* Y3Se2 in R-3m, neutral Y vacancy (3-fold site), 35-atom cell, Y-rich: LDA (remark: doubtful: it includes the strain energy of another functional's geometry) formation enthalpy 2.3 eV
* rhombohedral Al4C3 in R-3m, no. 166, Bi at the Al position (site 1 of 2), 1 out of 28: MACE-MPA-0 (machine-learned potential) substitution energy E_sub 5.0 eV
* CuRuSc4 in P4/mmm, no. 123: r²SCAN-L density of electronic states g(E) within roughly 0.4 eV on either side of the Fermi level 0.969 states/eV per atom
* MnAgBr3 in C2/m, no. 12: HSE06 heat of formation -1.0 eV/atom
* (110) AgCrTi2 surface in P4/mmm, no. 123, d_slab = 4.3 Å: r²SCAN density of electronic states g(E) within roughly 0.2 eV on either side of the Fermi level 0.971 states/eV per atom
* CsKLaBiSe4 in P2/m: r²SCAN mass per unit volume 5.108 g/cc, average nearest-neighbor distance 3.132 Å, unit cell dimension a 7.631 Å, unit cell dimension b 4.399 Å, unit-cell parameter c 8.487 Å, lattice angle β of the conventional cell 107.5 deg
* CoMn2Ge in F-43m, no. 216, Ga at the Co position, 1 out of 8: r²SCAN+rVV10 (remark: doubtful: it includes the strain energy of another functional's geometry) substitution energy E_sub 2.1 eV
* SnS2 in Fd-3m, no. 227: HSE06@PBE theoretical band gap E_g 2.0 eV; vs experiment: SnS2 (2H): band gap = 2.18 eV
* ScAsTe in P4/nmm, (100) surface, 3.9 Å film: PBEsol WF 5.0 eV
* Al4Ni3Co in Pmmm, no. 47, Au at the Ni position (site 2 of 2), 1 out of 12: r²SCAN (remark: doubtful: the cells may be in different spin or electronic states, so their differences needn't come from the stated change) density of electronic states g(E) within roughly 0.4 eV on either side of the Fermi level 0.425 states/eV per atom, net spin magnetization integrated over the cell 3.914 μB
* Al7Nb6 in R-3m, no. 166: SevenNet-l3i5 (machine-learned potential) Voigt–Reuss–Hill shear modulus 56.65 GPa, VRH-averaged elastic modulus E 151.4 GPa, elastic stiffness c11 239.7 GPa, elastic stiffness c12 119.6 GPa, elastic stiffness c13 101.9 GPa, elastic stiffness c33 265.4 GPa
* V3WAl2C2 in P3m1, (11-20) surface, 4.4 Å film: r²SCAN WF 4.0 eV
* In2GaP2As in I-4m2, (100) surface, 8.2 Å film: PBEsol surface energy σ 0.7 J/m2
* SrO2 in Immm, no. 71: HSE06 heat of formation -1.9 eV/atom; vs experiment: SrO2 (I4/mmm): formation enthalpy = -651 kJ/mol
* AlB2-type ZrB2: MS-B86bl theoretical band gap E_g 0.0 eV
* (11-20) PdLaAs surface in P63/mmc, no. 194, d_slab = 8.7 Å: HSE06 theoretical band gap E_g 0.5 eV
* (11-20) Ga2Pd4LaCa surface in P-6m2, no. 187, d_slab = 4.4 Å: HSE06 (remark: doubtful: it includes the strain energy of another functional's geometry) surface energy σ 1.0 J/m2
* Al5NbTi4 in Cm, no. 8: vdW-DF2 density of electronic states g(E) within roughly 0.4 eV on either side of the Fermi level 0.801 states/eV per atom
* AlGa2As3 in C2, no. 5: PBEsol+D3 hole conductivity effective mass (directional harmonic mean) 0.125 mₑ
* Cu5Pt in Cm, no. 8, Au at the Cu position (site 5 of 5), 1 out of 30: PET-OMat-S (machine-learned potential) substitution energy E_sub 0.2 eV
* Zn5Hg3S6Se2 in P3m1, no. 156, Au at the Hg position (site 3 of 3), 1 out of 9: r²SCAN unit cell dimension a 3.935 Å, unit-cell parameter c 26.68 Å, average distance from the impurity site to the 4 nearest atoms 2.541 Å, change in average atomic volume -0.861 %
* (100) Sc5SbSe5 surface in C2/m, no. 12, d_slab = 17.3 Å: TM WF 3.8 eV
* Sn2HfSe6 in R-3, no. 148: r²SCAN+D3(BJ) unit cell dimension a 6.609 Å, unit-cell parameter c 18.82 Å
* AlRhRuSi in F-43m, no. 216, neutral Al-on-Si antisite, 32-atom host supercell: AM05 density of electronic states g(E) within roughly 0.4 eV on either side of the Fermi level 0.279 states/eV per atom
* scheelite-type VScO4 in I41/a, no. 88, As at the vanadium position, 1 out of 8: LAK (remark: doubtful: it includes the strain energy of another functional's geometry) substitution energy E_sub 3.8 eV
* TiPdNiSn in F-43m, (110) surface, 8.8 Å film: r²SCAN surface energy σ 1.4 J/m2
* FeLa2LiO6 in R-3, no. 148, Mo at the Fe position, 1 out of 4: HSE06 (remark: not the ground state; doubtful: it includes the strain energy of another functional's geometry) substitution energy E_sub -4.3 eV
* GaIr2Sr2Si in P4mm, no. 99: HSE06 density of electronic states g(E) within roughly 0.4 eV on either side of the Fermi level 0.391 states/eV per atom
* Al2GaN3 in P4/nmm, no. 129, neutral interstitial N, 48-atom host supercell: PBEsol (remark: doubtful) net spin magnetization integrated over the cell 0.250 μB, largest local spin magnetic moment μ_spin 0.069 μB
* (100) KH2MnPO5 surface in Pmn21, no. 31, d_slab = 8.5 Å: LDA+U (remark: not the ground state) E_vac − E_CBM 2.6 eV
* HfTa5Mo4 in P4/mmm, (101) surface, 12.6 Å film: MS-B86bl density of electronic states g(E) within roughly 0.2 eV on either side of the Fermi level 0.968 states/eV per atom
* NiMgP in P4/nmm, no. 129, Al at the Mg position, 1 out of 16: rev-vdW-DF2 density of electronic states g(E) within roughly 0.4 eV on either side of the Fermi level 0.521 states/eV per atom